With DFT (PBEsol), we obtain for V15Bi in Pm-3m a magnetic moment of 0.0 Bohr magnetons per atom.
With r²SCAN+U, we obtain for FeBe2LiO4 in No. 24 a calculated band gap of 2.9 eV.
With HSE06 hybrid DFT, we obtain for GaMg2NaS4 in No. 121 a calculated band gap of 4.2 eV.
With r2SCAN meta-GGA, we obtain for VCe2BaN5 in No. 71 a rigidity modulus of 83 GPa and an elastic modulus (E) of 214 GPa.
Calculations on Mn2Co4GaTe in P4/mmm with r2SCAN meta-GGA yield a ΔHf of -0.1 eV atom⁻¹.
With r2SCAN meta-GGA, we obtain for PtYbP in No. 187 a volume per atom of 19 A^3/atom.
Calculations on CH3NH3SnI3 in No. 160 with r2SCAN meta-GGA yield a magnetic moment of 0.0 Bohr magnetons per atom.
With vdW-DF-cx, we obtain for Sm(OH)F2·H2O in No. 38 a volume per atom of 10 A^3/atom.
With r²SCAN+rVV10, we obtain for AgFr2AsBr6 in No. 99 a ρ_calc of 5.56 g/cm³ and an E_compound − E_competing phases of 13 meV atom⁻¹.
With r²SCAN+rVV10, we obtain for dipotassium hexaiodoplatinate in No. 128 a ρ_calc of 5.16 g/cm³, an E_compound − E_competing phases of -31 meV atom⁻¹ and an atomisation energy per atom of 2.73 eV atom⁻¹. Measurements on K2PtI6 (cubic, Fm-3m) find a density of 4.96 g/cm³.
Calculations on 2H-plumbous iodide in No. 164 with an optimally tuned hybrid with spin-orbit coupling yield a calculated band gap of 2.6 eV. In the lab, PbI2 (P-3m1) shows a band gap of 2.32 eV (hexagonal, 298 K).
Calculations on Cr3Ti3Si2B in No. 189 with r2SCAN meta-GGA yield a ρ_calc of 5.25 g/cm³, an E_compound − E_competing phases of 33 meV atom⁻¹, an atomisation energy per atom of 5.01 eV atom⁻¹ and a N(EF) of 0.24 per eV per atom.